First-principles data

| Formula | Space group | System | Functional | Remark | ²⁹Si isotropic hyperfine coupling constant [MHz] | Anisotropic ²⁹Si hyperfine constant b (A∥ = a + 2b) [MHz] |
|---|---|---|---|---|---|---|
| 4H-SiC | P63mc | interstitial Mo, 4H polytype, charge +1, spin 1/2, about C3v symmetry, nucleus: Si with 4 C at 1.83 to 1.88 Å, 3.99 Å from the atom with the most spin, mean of 3 alike | PBEsol on HSE06 geometries | the isotropic part lacks core polarization | 1.11 | -0.30 |
| diamond cubic Si | Fd-3m, #227 | beryllium in an interstitial position (Be_i), charge +1, spin 1/2, about D3d symmetry, nucleus: Si with 1 Be at 2.30 Å and 4 Si at 2.35 to 2.43 Å, 2.3 Å from the atom with the most spin, mean of 6 alike | HSE06 | the isotropic part lacks core polarization | 7.93 | -1.37 |